Computed values

Cu4 O7 P1 Sc4 (space group P-6m2, #187), pair arrangement: intermediate by r²SCAN → minimum distance between the two phosphorus atoms 3.811 angstrom